{"compound": "gaseous SiCl3OCH(CH3)2", "method": "PBE0-D3(BJ)", "nearest-neighbor C-H distance [Å]": 1.090, "upper end of the C-H bond length range [Å]": 1.10, "C-C distance [Å]": 1.51, "C-O bond length [Å]": 1.44, "Si-O bond length [Å]": 1.60, "nearest-neighbor Si-Cl distance [Å]": 2.020}
{"compound": "gaseous tBuI⁻", "system": "doublet, in loosely held pieces, anion of: tert-butyl iodide", "method": "ωB97X-D3(BJ)", "closest C-H distance [Å]": 1.103, "shortest C-C distance [Å]": 1.498}
{"compound": "gaseous NEt⁺", "system": "doublet, rearranged, cation of: ethylnitrene", "method": "ωB97X-D3(BJ)", "closest C-H distance [Å]": 1.091, "C–C distance [Å]": 2.590, "closest C-N distance [Å]": 1.232}
{"compound": "gaseous NtBu⁺", "system": "doublet, rearranged, cation of: tert-butylnitrene", "method": "ωB97X-D3(BJ)", "closest C-H distance [Å]": 1.097, "shortest C-C distance [Å]": 1.507, "closest C-N distance [Å]": 1.247}
{"compound": "gaseous NEt2⁺", "system": "singlet, rearranged, cation of: diethylaminyl radical", "method": "ωB97X-D3(BJ)", "closest C-H distance [Å]": 1.098, "shortest C-C distance [Å]": 1.478, "closest C-N distance [Å]": 1.279}
{"compound": "gaseous OtBu⁺", "system": "singlet, rearranged, cation of: tert-butoxyl radical", "method": "ωB97X-D3(BJ)", "closest C-H distance [Å]": 1.095, "shortest C-C distance [Å]": 1.476, "closest C-O distance [Å]": 1.268}
{"compound": "gaseous CH3C(O)CHCO", "method": "PBE0-D3(BJ)", "nearest-neighbor C-H distance [Å]": 1.080, "upper end of the C-H bond length range [Å]": 1.09, "shortest C–C bond [Å]": 1.320, "longest bonded C-C distance [Å]": 1.51, "nearest-neighbor C-O distance [Å]": 1.150, "upper end of the C-O bond length range [Å]": 1.21}
{"compound": "gaseous NEtMe⁺", "system": "singlet, rearranged, cation of: ethylmethylaminyl radical", "method": "ωB97X-D3(BJ)", "closest C-H distance [Å]": 1.088, "shortest C-C distance [Å]": 1.475, "closest C-N distance [Å]": 1.278}
{"compound": "gaseous CH3CH(CH3)CH3", "method": "PBE0-D3(BJ)", "nearest-neighbor C-H distance [Å]": 1.090, "upper end of the C-H bond length range [Å]": 1.10, "C-C distance [Å]": 1.52}
{"compound": "gaseous CH3I⁻", "system": "doublet, in loosely held pieces, anion of: iodomethane", "method": "ωB97X-D3(BJ)", "closest C-H distance [Å]": 1.085, "C–I distance [Å]": 4.182}